compound, space group, case, method, remark, result
gaseous BCl2(iPr-amd)⁻, -, "doublet, anion of: dichloro(N,N'-diisopropylacetamidinato)borane", ωB97X-D3(BJ), -, shortest B-Cl distance (center to ligand) 1.890 Å; longest B-Cl distance (center to ligand) 1.921 Å; shortest B-N distance (center to ligand) 1.508 Å; longest B-N distance (center to ligand) 1.533 Å; Cl-B-Cl angle 106 degrees; smallest Cl-B-N angle 115 degrees
Ru at the Σ7 (321)[-111] symmetric tilt grain boundary in fcc Rh, -, one solute atom per 0.81 nm², RPBE, only its sign in r2SCAN was checked against measurements, Rice-Wang change in the work of separation per solute atom (negative if embrittling) (solute at its most stable site on either fracture surface) -0.04 eV
Si2N2O, Cmc21, "Mn on Si's site, charge -1, spin 2, about C1 symmetry, nucleus: Mn with 1 O at 1.81 Å and 3 N at 1.87 to 1.96 Å, part of the defect and with the most spin", hybrid DFT (HSE06), "transition-metal guests' couplings missed their lab check; the orbital term is left out, and may be large", isotropic ⁵⁵Mn hyperfine coupling a -110 MHz; axial ⁵⁵Mn hyperfine coupling b (A∥ = a + 2b) -23.5 MHz
bixbyite In2O3, Ia-3, "Al on In's site next to Mg on In's site, charge 0, spin 1/2, on the In site with 6 O at a mean 2.18 Å and the In site with 6 O at a mean 2.19 Å, about C1 symmetry, nucleus: In with 6 O at 2.10 to 2.26 Å, 3.93 Å from the atom with the most spin", hybrid DFT (HSE06), "a lower, rearranged state exists", quadrupole coupling eQVzz/h of ¹¹⁵In 135 MHz; field-gradient asymmetry η 0.85; net spin on the atom (in its Voronoi cell) -0.001 electrons; net s spin on the atom (in its PAW sphere) -0.001 electrons; net p spin on the atom (in its PAW sphere) -0.001 electrons
"reaction Ge(OH)3-GeH3 + NH2O⁻ (Ge-Ge cleavage, aqueous, Ge cluster model)", -, "explicit solvation by 3 further H2O, 1 mol dm⁻³ etchant, by an associative mechanism", ωB97M-V/SMD//B3LYP-D4, this method missed its lab check; the change with temperature is unreliable; ωB97M-V's barriers for Ge and SiGe are far above those from measured etch rates, "Gibbs energy barrier at 80 °C (largest rise from the reactants or any minimum reached first) 89.7 kJ/mol; log10 of the Eyring rate per bond in s⁻¹ (80 °C, 1 mol/L of etchant) -0.4"
F monomer on bare InP(110), -, -, r²SCAN+rVV10, -, distance to the nearest In atom (at the easiest hop's saddle) 2.24 Å; height above the clean surface's outermost atom (at the easiest hop's saddle) 0.32 Å; Bader charge (at the easiest hop's saddle) -0.79 e; magnitude of its Hirshfeld spin moment (at the easiest hop's saddle) 0.00 μB
reaction of MoCl4F with HF to form MoCl3F2 and HCl in the gas phase, -, -, PBE0-D3(BJ)//ωB97X-D3(BJ), the same calculation in ωB97M-V missed its lab check on transition metals' reaction enthalpies, reaction enthalpy at 298 K -2.3 kJ/mol
NH4⁺-assisted Si–Ge cleavage by aqueous HF2⁻ in the Si(GeH3)2(OH)-GeH3 model of SiGe, -, "associative reaction path, 1 M etchant as a preformed complex, 3 added explicit waters", ωB97M-V/C-PCM//B3LYP-D4, this method missed its lab check, "Gibbs energy of the reactant complex relative to the separated reactants (25 °C) 24.9 kJ/mol; Gibbs energy of the first transition state relative to the separated reactants (Si-F forms, 25 °C) 59.1 kJ/mol; Gibbs energy of the first intermediate relative to the separated reactants (adduct, 25 °C) 48.3 kJ/mol; Gibbs energy of the second intermediate relative to the separated reactants (with the bond broken and a new group on the center, 25 °C) 59.1 kJ/mol; Gibbs energy of the third transition state relative to the separated reactants (2 H transfers, 25 °C) 55.5 kJ/mol; Gibbs energy of the product complex relative to the separated reactants (25 °C) -54.0 kJ/mol"
amorphous InGaZnO_x (In/Ga/Zn molar ratio 3/2/1), -, "O atom (neighbours Ga at 1.87 Å (which has 4 O), In at 2.18 Å (6 O), In at 2.28 Å (6 O), In at 2.31 Å (6 O)), sample 5, generated by quenching, no defect introduced, smeared by 1 eV, energy axis anchored to the peak position measured for ZnO", r²SCAN with a full core hole, such values missed their lab check; a learned potential made the glass, onset of the O K-edge absorption (where the cross-section reaches 0.25 Mb) 532.21 eV; centroid of the O K-edge absorption (over 528 to 548 eV) 538.45 eV; peak energy of the O K-edge absorption (1st of 2 peaks) 534.0 eV; peak energy of the O K-edge absorption (2nd of 2 peaks) 538.3 eV
near-interface C_O plus H in an a-Al2O3/a-InGaZn4O7 stack, -, "a-InGaZn4O7 side of interface 1, d = 1.9 Å", hybrid DFT (HSE06), one site in one model; a metastable level; the glass itself may hold the carrier; the passivant doesn't stay bonded at the defect; includes a wider rearrangement of the stack; this method missed its lab check, transition level above valence band of amorphous InGaZn4O7 (+1/0) 1.72 eV
monoclinic hafnia, #14, "(Ti_Hf + Li_i) complex, charge +1, atom: Li with 5 O at 1.84 to 2.13 Å, 1 Ti at 2.37 Å and 2 Hf at 2.65 to 2.84 Å, part of the defect", DFT (r2SCAN), -, Bader charge of Li (ground state) 0.83 e
O_C defect near the polar-face SiO2/4H-SiC interface, -, "6.2 Å inside 4H-SiC from interface 2, where its C face (000-1) meets SiO2, site bonded to 4 Si", DFT (r2SCAN), one site in one model; the same calculation in HSE06 missed its lab check, effective correlation energy U (charge +1) 0.37 eV